- Sr3SbBO3 [P6_3/mmc, #194]: r2SCAN+U, at the ground state's structure estimated energy gap from the Eu²⁺ 5d level to the bottom of the conduction band 0.55 eV